Calculated properties

With DD-PBE0 on HSE06 geometries, we obtain for C on O's site next to Sc on Hf's site in monoclinic HfO2 (P21/c) (charge +2, spin 1/2, on the O site with 3 Hf at a mean 2.08 Å, about C1 symmetry, nucleus: Hf with 6 O at 2.03 to 2.29 Å and 1 C at 2.44 Å, 2.44 Å from the atom with the most spin) a Voronoi spin population of the atom of 0.052 electrons. With DD-PBE0 on HSE06 geometries, we obtain for W on Si's site in 3C-SiC (F-43m) (3C polytype, charge +1, spin 1/2, about D2d symmetry, nucleus: Si with 4 C at 1.88 to 1.89 Å, 4.36 Å from the atom with the most spin, mean of 4 alike) a Voronoi spin population of the atom of 0.001 electrons. Calculations on the Pt_Si–S_Si pair in diamond cubic silicon (Fd-3m, No. 227) (charge 0, spin 1, about C3v symmetry, nucleus: Si with 4 Si at 2.35 to 2.36 Å, 5.81 Å from the atom with the most spin, mean of 3 alike) with DD-PBE0 on HSE06 geometries (remark: the ground state is unsure; sensitive to the k-mesh) yield a Voronoi spin population of the atom of 0.009 electrons.